Relaxed structures from a DFT study of these cases:
- an O vacancy with added H and OH near the interface of SiO2 on Si(001) (model 2)
- an O vacancy near the interface of SiO2 on Si(001) (model 2)

They can include metastable forms and reference structures, such as a clean host or a free molecule. Learned potentials proposed many of the starting structures, and made any amorphous part.

A periodic cell (H8O84Si167), relaxed in HSE06:
259
Lattice="12.1738 0 0 0 12.1738 0 0.0833 -0.0539 29.9199" pbc="T T T"
H 12.099 8.166 0.067
Si 9.053 6.939 0.21
Si 7.037 10.745 0.541
Si 4.112 5.244 0.674
O 7.838 7.919 0.673
Si 0.935 0.405 0.828
O 8.601 5.564 0.928
H 3.532 1.227 1.13
Si 10.057 3.007 1.105
O 3.869 6.788 1.078
Si 11.142 7.747 1.103
Si 4.919 1.754 1.228
Si 0.015 4.098 1.242
O 2.042 11.424 1.161
Si 10.912 11.639 1.273
Si 7.308 8.838 1.942
O 2.976 9.093 1.896
Si 6.149 0.045 2.217
Si 8.73 4.59 2.238
Si 1.126 2.332 2.304
Si 4.739 3.751 2.374
Si 3.533 7.646 2.424
Si 9.915 1.145 2.488
Si 12.038 6.069 2.479
Si 10.983 9.649 2.473
Si 2.508 10.556 2.463
Si 6.734 4.27 3.54
Si 5.58 8.002 3.511
Si 7.922 0.66 3.64
Si 9.019 9.189 3.623
Si 4.35 11.491 3.614
Si 2.953 3 3.677
Si 1.784 6.673 3.708
Si 10.258 5.459 3.829
Si 0.626 10.217 3.83
Si 11.639 1.811 3.876
Si 6.117 6.123 4.897
Si 3.668 1.157 4.971
Si 7.296 2.475 4.993
Si 2.378 4.83 5.046
Si 9.62 7.351 5.044
Si 4.928 9.712 5.018
Si 8.478 10.994 5.019
Si 0.033 12.102 5.123
Si 10.957 3.652 5.156
Si 1.206 8.424 5.167
Si 5.472 1.826 6.348
Si 4.274 5.472 6.303
Si 1.878 0.56 6.407
Si 9.099 3.031 6.424
Si 7.84 6.703 6.404
Si 11.482 7.886 6.427
Si 3.086 9.089 6.394
Si 6.691 10.36 6.404
Si 10.321 11.541 6.398
Si 0.603 4.266 6.48
Si 6.08 0.011 7.736
Si 4.855 3.65 7.713
Si 3.658 7.265 7.732
Si 9.729 1.193 7.759
Si 1.23 2.392 7.762
Si 8.483 4.871 7.758
Si 12.123 6.086 7.805
Si 7.26 8.53 7.764
Si 10.915 9.728 7.769
Si 2.457 10.913 7.757
Si 7.912 0.581 9.102
Si 11.572 1.777 9.12
Si 3.036 3.03 9.115
Si 6.666 4.243 9.108
Si 10.303 5.457 9.143
Si 1.809 6.715 9.107
Si 5.439 7.915 9.115
Si 9.091 9.119 9.116
Si 0.594 10.332 9.099
Si 4.261 11.569 9.095
Si 7.273 2.387 10.446
Si 2.406 4.876 10.445
Si 6.068 6.093 10.45
Si 3.629 1.181 10.48
Si 10.933 3.605 10.461
Si 9.707 7.312 10.472
Si 1.188 8.535 10.486
Si 4.832 9.757 10.46
Si 8.516 10.944 10.483
Si 12.176 12.125 10.507
Si 5.459 1.772 11.822
Si 9.101 2.962 11.794
Si 0.576 4.272 11.804
Si 4.241 5.481 11.788
Si 7.882 6.722 11.811
Si 11.517 7.932 11.845
Si 3.001 9.196 11.833
Si 6.658 10.375 11.795
Si 1.829 0.545 11.887
Si 10.354 11.492 11.875
Si 1.232 2.446 13.124
Si 4.87 3.632 13.111
Si 8.474 4.827 13.063
Si 3.622 7.343 13.088
Si 7.297 8.597 13.142
Si 9.699 1.14 13.19
Si 12.078 6.091 13.165
Si 6.008 12.122 13.23
Si 10.956 9.696 13.329
Si 2.397 10.909 13.37
Si 11.58 1.819 14.431
Si 1.784 6.755 14.392
Si 5.454 7.963 14.416
Si 3.08 3.028 14.469
Si 6.697 4.226 14.451
Si 10.204 5.446 14.484
Si 7.85 0.511 14.555
Si 9.054 9.161 14.634
Si 4.26 11.5 14.735
Si 0.572 10.281 14.82
Si 2.504 4.962 15.647
Si 6.174 6.15 15.677
Si 7.388 2.429 15.803
Si 10.919 3.621 15.774
Si 9.135 7.106 15.793
Si 3.669 1.29 15.948
Si 12.157 0.147 15.961
Si 1.284 8.308 16.1
Si 4.929 9.576 16.063
Si 8.483 10.98 16.094
O 7.635 6.631 16.325
Si 0.548 4.541 16.902
Si 4.174 6.039 16.97
H 9.914 7.289 17.018
Si 10.115 0.227 17.163
Si 5.579 1.999 17.179
Si 9.334 2.539 17.154
Si 1.771 0.959 17.3
Si 3.356 8.282 17.298
Si 6.78 9.98 17.504
Si 0.384 6.732 17.72
O 5.377 3.369 18.031
O 6.059 0.878 18.25
H 2.146 12.033 18.222
Si 1.475 3.067 18.443
O 9.106 3.237 18.638
Si 4.301 4.427 18.622
O 11.334 7.277 18.648
O 10.661 9.871 18.667
O 1.613 6.396 18.771
O 2.95 3.581 18.908
O 3.218 8.682 18.907
Si 6.017 11.62 18.981
Si 10.687 11.422 19.183
Si 7.359 8.431 19.32
O 6.407 7.1 19.448
O 8.94 8.017 19.409
Si 10.497 8.435 19.387
O 4.526 11.426 19.59
H 1.504 6.766 19.659
O 0.598 2.985 19.8
O 12.163 11.773 19.785
O 4.874 4.994 20.024
Si 8.979 3.058 20.242
O 7.016 11.62 20.253
O 9.639 11.649 20.404
Si 3.129 8.424 20.504
H 7.064 9.204 20.544
O 8.171 1.713 20.572
Si 5.49 6.371 20.588
O 2.38 0.07 20.822
O 11.171 8.657 20.841
O 10.43 2.891 20.903
O 1.62 7.942 20.949
Si 8.273 0.151 20.958
O 8.246 4.314 20.952
O 4.251 7.354 20.978
Si 3.72 11.348 20.98
Si 0.799 -0.031 21.142
Si 12 2.788 21.185
O 3.351 9.807 21.279
Si 0.16 7.942 21.699
O 0.231 1.34 21.766
O 11.873 6.401 21.783
O 6.401 5.941 21.863
O 0.639 10.998 22.243
O 4.624 11.834 22.217
O 0.19 3.879 22.3
Si 7.368 4.699 22.265
H 8.215 -0.039 22.407
O 6.557 3.372 22.727
Si 12.067 5.312 22.951
O 0.184 8.663 23.146
O 8.273 5.135 23.541
Si 0.076 10.238 23.531
Si 4.64 0.03 23.783
O 1.177 5.803 23.77
O 10.732 10.737 23.782
O 4.974 1.595 23.862
O 10.817 5.338 23.956
Si 6.147 2.651 24.116
O 3.188 11.892 24.414
Si 9.459 4.782 24.591
O 5.759 11.396 24.603
O 7.4 1.881 24.808
O 9.637 3.178 24.753
O 0.992 10.527 24.834
O 8.244 10.634 24.8
O 5.59 6.385 24.945
O 3.257 5.173 25.036
O 6.35 8.887 24.961
Si 9.764 11.093 25.029
O 5.568 3.782 25.099
O 9.707 0.535 25.221
Si 1.681 5.393 25.23
Si 8.895 1.921 25.441
Si 6.757 10.396 25.356
Si 4.773 5.109 25.504
Si 2.404 10.985 25.485
O 0.983 3.978 25.64
Si 6.053 7.612 25.885
O 3.3 9.706 25.899
O 9.202 5.468 26.041
O 1.327 6.609 26.239
O 10.359 10.184 26.221
O 2.904 2.448 26.613
O 7.38 7.232 26.72
O 0.448 1.561 26.849
Si 1.372 2.913 26.804
O 4.871 7.928 26.936
O 2.152 11.773 26.867
O 8.809 2.217 27.022
O 6.677 10.554 26.982
O 4.766 5.179 27.118
H 3.62 2.67 27.213
Si 8.289 6.017 27.264
Si 3.74 9.007 27.299
O 12.045 8.503 27.511
Si 1.117 7.432 27.618
Si 11.154 9.873 27.581
Si 0.916 0.232 27.683
O 7.324 4.807 27.765
O 12.033 11.203 27.87
O 2.448 8.299 27.957
O 5.432 2.926 28.093
O 1.126 3.704 28.173
Si 5.789 4.514 28.159
O 5.507 0.299 28.274
O 4.429 10.065 28.322
Si 5.842 10.877 28.361
O 9.295 0.154 28.515
Si 8.889 1.719 28.54
O 9.15 6.584 28.519
O 0.931 6.289 28.765
O 10.019 9.792 28.757
Si 5.868 1.679 29.046
O 1.286 0.733 29.18
O 7.461 1.821 29.282
Si 1.309 4.794 29.327
O 9.875 2.648 29.416
O 5.493 5.127 29.614
Si 9.405 11.09 29.59
O 2.879 4.719 29.773

A periodic cell (H8O84Si167, charge -1, net moment 1 μB), relaxed in HSE06:
259
Lattice="12.1738 0 0 0 12.1738 0 0.0833 -0.0539 29.9199" pbc="T T T"
H 12.098 8.161 0.067
Si 9.054 6.944 0.227
Si 7.028 10.743 0.555
Si 4.106 5.247 0.685
O 7.837 7.92 0.689
Si 0.931 0.402 0.835
O 8.605 5.564 0.937
Si 10.054 3.008 1.117
O 3.874 6.795 1.082
Si 11.146 7.749 1.112
H 3.523 1.228 1.155
Si 4.91 1.754 1.245
Si 0.013 4.1 1.246
O 2.043 11.425 1.168
Si 10.91 11.637 1.282
O 2.982 9.098 1.898
Si 7.309 8.841 1.958
Si 6.149 0.047 2.228
Si 1.128 2.334 2.305
Si 8.732 4.593 2.251
Si 4.738 3.757 2.383
Si 3.538 7.652 2.43
Si 9.918 1.146 2.496
Si 12.044 6.071 2.485
Si 10.989 9.65 2.483
Si 2.511 10.559 2.472
Si 6.736 4.276 3.546
Si 5.583 8.008 3.52
Si 7.926 0.663 3.648
Si 9.024 9.193 3.632
Si 4.352 11.494 3.625
Si 2.953 3.003 3.684
Si 1.79 6.679 3.714
Si 10.264 5.465 3.836
Si 0.632 10.22 3.839
Si 11.643 1.815 3.881
Si 6.126 6.131 4.902
Si 3.673 1.163 4.978
Si 7.302 2.481 4.997
Si 4.935 9.717 5.029
Si 8.485 10.998 5.027
Si 2.386 4.838 5.051
Si 9.631 7.357 5.052
Si 0.04 12.108 5.13
Si 10.966 3.659 5.161
Si 1.217 8.429 5.178
Si 4.284 5.482 6.305
Si 1.884 0.568 6.413
Si 5.48 1.832 6.35
Si 9.106 3.039 6.426
Si 7.851 6.711 6.408
Si 11.493 7.89 6.437
Si 3.097 9.097 6.408
Si 6.699 10.364 6.412
Si 10.33 11.543 6.404
Si 0.611 4.276 6.484
Si 6.087 0.017 7.739
Si 4.873 3.663 7.709
Si 3.673 7.272 7.742
Si 9.735 1.2 7.756
Si 1.243 2.404 7.765
Si 8.496 4.881 7.76
Si 12.137 6.091 7.815
Si 7.274 8.536 7.772
Si 10.929 9.732 7.779
Si 2.467 10.926 7.766
Si 7.92 0.588 9.1
Si 11.578 1.788 9.112
Si 3.057 3.049 9.107
Si 6.68 4.255 9.109
Si 10.315 5.464 9.15
Si 1.825 6.721 9.117
Si 5.456 7.921 9.125
Si 9.105 9.125 9.125
Si 0.61 10.338 9.108
Si 4.271 11.585 9.105
Si 7.289 2.399 10.442
Si 3.659 1.219 10.479
Si 10.937 3.606 10.462
Si 2.43 4.882 10.452
Si 6.085 6.097 10.461
Si 9.722 7.317 10.483
Si 1.214 8.541 10.498
Si 4.843 9.767 10.462
Si 8.525 10.956 10.483
Si 12.191 12.144 10.497
Si 5.489 1.805 11.834
Si 9.108 2.96 11.803
Si 0.59 4.264 11.787
Si 4.259 5.495 11.809
Si 7.898 6.724 11.825
Si 11.538 7.941 11.849
Si 6.665 10.394 11.793
Si 1.852 0.579 11.858
Si 3.029 9.195 11.851
Si 10.368 11.518 11.864
Si 1.24 2.452 13.127
Si 4.903 3.66 13.146
Si 8.486 4.821 13.078
Si 12.105 6.077 13.142
Si 3.668 7.347 13.132
Si 7.281 8.604 13.133
Si 9.715 1.148 13.211
Si 6.024 12.149 13.227
Si 10.987 9.732 13.307
Si 2.459 10.972 13.323
Si 1.793 6.73 14.389
Si 11.594 1.84 14.46
Si 3.09 3.026 14.467
Si 6.723 4.274 14.515
Si 10.246 5.42 14.465
Si 5.471 8.034 14.489
Si 7.862 0.516 14.57
Si 9.051 9.198 14.573
Si 0.639 10.363 14.734
Si 4.312 11.472 14.73
Si 2.552 4.954 15.664
Si 6.292 6.245 15.747
Si 9.284 7.148 15.72
Si 7.405 2.439 15.829
Si 10.98 3.648 15.829
Si 3.68 1.27 15.92
Si 12.164 0.151 15.979
Si 1.155 8.358 15.96
Si 4.671 9.521 16.132
Si 8.446 10.957 16.116
O 7.802 6.69 16.372
H 10.775 9.515 16.808
Si 11.135 8.059 16.87
Si 0.677 4.458 16.957
Si 4.229 5.971 17.018
Si 10.106 0.222 17.19
Si 5.579 1.955 17.177
Si 9.361 2.56 17.171
Si 1.814 0.88 17.315
Si 6.669 9.901 17.445
Si 2.688 7.661 17.692
O 5.389 3.277 18.106
O 6.012 0.782 18.202
H 2.191 11.899 18.17
O 1.664 6.516 18.408
Si 1.497 2.954 18.487
O 11.229 7.72 18.506
O 9.125 3.282 18.653
Si 4.301 4.337 18.669
H 0.804 6.844 18.705
O 2.949 3.5 18.993
O 3.063 8.575 19.017
Si 6.024 11.539 18.962
O 10.101 10.04 19.108
Si 7.217 8.389 19.309
Si 10.553 11.572 19.331
O 6.238 7.08 19.479
O 8.773 7.87 19.49
Si 10.256 8.507 19.545
O 4.564 11.333 19.649
O 0.542 2.892 19.803
O 12.114 11.682 19.81
O 4.853 4.909 20.083
O 7.105 11.633 20.176
Si 8.939 3.124 20.251
H 6.926 9.204 20.511
O 7.949 1.896 20.563
Si 5.392 6.318 20.645
Si 3.002 8.317 20.615
O 9.681 12.121 20.585
O 2.359 12.132 20.827
O 10.367 2.821 20.936
Si 8.164 0.352 20.982
O 8.293 4.419 20.988
O 11.017 8.543 20.956
Si 3.709 11.243 21.001
O 4.117 7.229 21.081
O 1.501 7.919 21.082
Si 11.947 2.699 21.192
Si 0.777 12.053 21.152
O 3.341 9.714 21.342
O 0.213 1.258 21.774
O 11.77 6.311 21.829
Si 12.223 7.857 21.776
O 6.353 5.937 21.906
O 4.599 11.767 22.24
O 0.145 3.785 22.317
Si 7.377 4.74 22.292
O 0.61 10.903 22.253
H 7.987 0.163 22.425
O 6.609 3.384 22.762
Si 12.041 5.22 22.969
O 12.225 8.594 23.229
O 8.277 5.188 23.574
Si 12.205 10.183 23.555
O 1.175 5.73 23.747
Si 4.614 0.017 23.785
O 4.965 1.584 23.814
O 10.71 10.752 23.809
O 10.841 5.258 24.036
Si 6.132 2.638 24.113
O 3.158 11.902 24.428
Si 9.439 4.774 24.624
O 5.72 11.399 24.643
O 9.561 3.165 24.772
O 0.975 10.485 24.842
O 8.212 10.636 24.804
O 7.345 1.845 24.851
O 5.6 6.367 24.964
O 6.33 8.883 24.976
Si 9.732 11.09 25.046
O 5.527 3.758 25.096
O 3.25 5.191 25.056
Si 1.667 5.378 25.223
O 9.671 0.528 25.263
Si 6.73 10.394 25.37
Si 8.842 1.905 25.47
Si 4.765 5.098 25.513
Si 2.384 10.967 25.482
O 0.993 3.96 25.659
Si 6.046 7.604 25.898
O 3.3 9.699 25.892
O 9.197 5.464 26.075
O 1.288 6.606 26.215
O 10.316 10.168 26.237
O 2.905 2.41 26.637
O 7.371 7.235 26.741
Si 1.378 2.893 26.818
O 0.445 1.547 26.854
O 4.854 7.912 26.943
O 2.129 11.74 26.874
O 6.666 10.543 26.999
O 8.767 2.214 27.051
O 4.761 5.16 27.128
H 3.628 2.668 27.214
Si 8.281 6.021 27.287
Si 3.726 8.997 27.294
O 12.021 8.494 27.51
Si 1.094 7.423 27.6
Si 11.128 9.863 27.587
Si 0.901 0.214 27.687
O 7.319 4.809 27.788
O 2.425 8.29 27.938
O 12.005 11.195 27.87
O 5.438 2.916 28.107
O 1.134 3.683 28.189
Si 5.785 4.505 28.173
O 5.493 0.289 28.291
O 4.413 10.052 28.326
Si 5.827 10.866 28.375
O 9.29 0.151 28.532
O 9.146 6.593 28.536
Si 8.872 1.713 28.565
O 0.918 6.275 28.746
O 10.004 9.784 28.774
Si 5.856 1.667 29.065
O 1.276 0.715 29.182
O 7.449 1.8 29.318
Si 1.303 4.79 29.329
O 9.86 2.65 29.428
O 5.485 5.123 29.625
Si 9.396 11.086 29.607
O 2.872 4.731 29.781

A periodic cell (H8O84Si167, charge -2), relaxed in HSE06:
259
Lattice="12.1738 0 0 0 12.1738 0 0.0833 -0.0539 29.9199" pbc="T T T"
H 12.101 8.16 0.067
Si 9.057 6.941 0.214
Si 7.029 10.742 0.553
Si 4.112 5.244 0.68
O 7.84 7.914 0.682
Si 0.933 0.401 0.84
O 8.613 5.558 0.923
H 3.529 1.228 1.139
Si 10.061 3.007 1.122
O 3.873 6.79 1.078
Si 11.147 7.747 1.108
Si 4.915 1.755 1.241
O 2.043 11.421 1.168
Si 0.02 4.1 1.252
Si 10.91 11.637 1.282
O 2.983 9.093 1.894
Si 7.311 8.835 1.954
Si 6.148 0.045 2.228
Si 8.735 4.594 2.245
Si 1.13 2.331 2.311
Si 4.739 3.754 2.382
Si 3.539 7.647 2.428
Si 9.919 1.143 2.499
Si 12.044 6.071 2.487
Si 10.988 9.647 2.481
Si 2.512 10.554 2.472
Si 6.738 4.272 3.544
Si 5.584 8.001 3.517
Si 7.926 0.658 3.649
Si 9.024 9.188 3.63
Si 4.352 11.488 3.625
Si 2.956 2.999 3.687
Si 1.792 6.675 3.714
Si 10.263 5.462 3.835
Si 0.633 10.214 3.838
Si 11.644 1.81 3.885
Si 6.126 6.124 4.902
Si 3.674 1.156 4.98
Si 7.302 2.476 4.998
Si 4.935 9.709 5.027
Si 8.484 10.991 5.027
Si 2.385 4.832 5.053
Si 9.629 7.353 5.054
Si 0.042 12.101 5.131
Si 10.964 3.654 5.163
Si 1.215 8.424 5.178
Si 4.283 5.474 6.307
Si 1.884 0.559 6.416
Si 5.48 1.823 6.353
Si 9.106 3.032 6.429
Si 7.85 6.702 6.409
Si 11.493 7.883 6.438
Si 3.096 9.089 6.408
Si 6.699 10.354 6.412
Si 10.331 11.536 6.405
Si 0.611 4.267 6.486
Si 6.086 0.005 7.741
Si 4.87 3.653 7.713
Si 3.67 7.264 7.744
Si 9.735 1.191 7.759
Si 1.242 2.395 7.768
Si 8.495 4.872 7.764
Si 12.135 6.082 7.817
Si 7.271 8.525 7.773
Si 10.929 9.724 7.781
Si 2.466 10.916 7.769
Si 7.92 0.574 9.102
Si 11.579 1.776 9.118
Si 3.054 3.036 9.114
Si 6.677 4.246 9.112
Si 1.823 6.71 9.12
Si 5.452 7.912 9.127
Si 9.104 9.112 9.124
Si 0.609 10.327 9.115
Si 4.27 11.572 9.109
Si 10.315 5.452 9.154
Si 7.284 2.385 10.44
Si 3.654 1.202 10.486
Si 10.94 3.594 10.468
Si 2.425 4.87 10.458
Si 6.077 6.087 10.463
Si 9.722 7.306 10.484
Si 1.21 8.529 10.504
Si 4.838 9.754 10.469
Si 8.525 10.939 10.485
Si 12.189 12.133 10.507
Si 5.485 1.796 11.836
Si 9.105 2.942 11.798
Si 0.59 4.252 11.802
Si 4.252 5.485 11.814
Si 7.894 6.715 11.819
Si 6.664 10.381 11.794
Si 1.849 0.563 11.873
Si 11.536 7.923 11.857
Si 3.024 9.178 11.861
Si 10.365 11.496 11.872
Si 1.244 2.437 13.142
Si 4.888 3.647 13.148
Si 8.487 4.809 13.061
Si 3.651 7.329 13.147
Si 7.28 8.592 13.136
Si 9.709 1.129 13.21
Si 12.104 6.066 13.159
Si 6.021 12.136 13.226
Si 10.988 9.71 13.322
Si 2.444 10.948 13.339
Si 1.792 6.695 14.425
Si 11.585 1.815 14.456
Si 3.087 3.032 14.492
Si 6.722 4.266 14.491
Si 10.241 5.377 14.461
Si 5.468 8.015 14.485
Si 7.854 0.504 14.576
Si 9.05 9.17 14.582
Si 4.308 11.461 14.727
Si 0.639 10.312 14.771
Si 2.469 4.91 15.729
Si 6.282 6.22 15.74
Si 9.286 7.11 15.715
Si 7.398 2.444 15.819
Si 11.016 3.621 15.826
Si 3.675 1.254 15.919
Si 12.165 0.127 15.967
Si 1.143 8.298 16.024
Si 4.66 9.51 16.119
Si 8.446 10.938 16.12
O 7.796 6.662 16.362
H 10.753 9.448 16.812
Si 11.121 7.987 16.92
Si 0.523 4.656 17.04
Si 4.211 5.975 17
Si 9.365 2.558 17.147
Si 10.107 0.218 17.179
Si 5.571 1.965 17.17
Si 1.793 0.905 17.302
Si 6.648 9.897 17.442
Si 2.749 7.705 17.765
O 5.342 3.264 18.12
O 6.089 0.799 18.168
H 2.169 11.93 18.169
Si 1.42 3.019 18.385
H 1.118 6.21 18.415
O 11.094 7.692 18.547
O 9.113 3.266 18.64
Si 4.251 4.345 18.651
O 1.874 6.711 18.777
O 2.882 3.529 18.938
Si 6.045 11.565 18.943
O 3.217 8.699 19.015
O 10.078 10.068 19.113
Si 7.135 8.406 19.34
Si 10.561 11.588 19.326
O 6.212 7.053 19.477
O 8.692 7.962 19.63
Si 10.2 8.54 19.583
O 4.584 11.445 19.647
O 0.503 2.855 19.737
O 12.121 11.68 19.818
O 4.793 4.902 20.083
O 7.144 11.626 20.148
Si 8.93 3.13 20.237
H 6.718 9.219 20.508
O 9.704 -0.015 20.587
O 7.942 1.903 20.576
Si 5.345 6.308 20.638
Si 3.04 8.385 20.602
O 2.364 -0.024 20.835
O 10.353 2.854 20.942
Si 8.178 0.357 20.971
O 8.266 4.424 20.968
O 11 8.6 20.978
Si 3.739 11.299 20.998
Si 11.944 2.721 21.143
O 4.097 7.242 21.091
O 1.527 8.11 21.114
Si 0.781 12.082 21.151
O 3.451 9.76 21.354
O 0.211 1.29 21.761
O 11.846 6.37 21.794
Si 0.07 7.932 21.753
O 6.31 5.92 21.902
O 0.166 3.828 22.248
O 4.614 11.857 22.241
Si 7.352 4.738 22.271
O 0.62 10.952 22.279
H 7.99 0.15 22.412
O 6.597 3.377 22.76
Si 12.058 5.253 22.915
O 12.214 8.626 23.237
O 8.254 5.186 23.558
Si 12.205 10.21 23.559
Si 4.611 0.049 23.796
O 1.173 5.727 23.751
O 10.709 10.781 23.815
O 4.95 1.617 23.885
O 10.827 5.279 23.957
Si 6.137 2.659 24.127
O 3.157 11.909 24.432
Si 9.444 4.793 24.583
O 5.718 11.419 24.646
O 9.578 3.186 24.768
O 8.213 10.66 24.817
O 7.356 1.87 24.861
O 0.966 10.503 24.861
O 5.57 6.401 24.961
O 6.33 8.904 24.975
O 5.558 3.796 25.109
O 3.241 5.172 25.073
Si 9.735 11.112 25.051
Si 1.657 5.372 25.223
O 9.678 0.549 25.273
Si 6.728 10.416 25.37
Si 8.856 1.93 25.469
Si 4.762 5.119 25.516
Si 2.382 10.977 25.484
O 0.979 3.957 25.665
Si 6.043 7.626 25.894
O 3.298 9.707 25.895
O 9.209 5.487 26.042
O 1.286 6.6 26.219
O 10.319 10.185 26.242
O 2.894 2.406 26.657
O 7.374 7.242 26.723
Si 1.367 2.894 26.825
O 0.44 1.545 26.862
O 2.138 11.747 26.883
O 4.867 7.937 26.957
O 6.66 10.553 27.002
O 8.789 2.236 27.053
O 4.766 5.183 27.133
H 3.623 2.695 27.212
Si 8.291 6.03 27.261
Si 3.725 9.012 27.298
O 12.021 8.495 27.511
Si 1.096 7.424 27.6
Si 11.131 9.868 27.587
Si 0.907 0.215 27.694
O 7.328 4.82 27.769
O 2.428 8.293 27.937
O 12.015 11.192 27.882
O 5.447 2.929 28.101
O 1.12 3.687 28.194
Si 5.795 4.518 28.166
O 5.497 0.301 28.292
O 4.405 10.071 28.331
Si 5.824 10.876 28.377
O 9.291 0.156 28.528
O 9.149 6.597 28.52
Si 8.883 1.721 28.562
O 0.925 6.28 28.752
O 10.006 9.787 28.773
Si 5.864 1.68 29.062
O 1.279 0.719 29.188
O 7.458 1.813 29.31
Si 1.307 4.792 29.333
O 9.873 2.649 29.432
O 5.497 5.125 29.623
Si 9.397 11.09 29.604
O 2.881 4.727 29.77
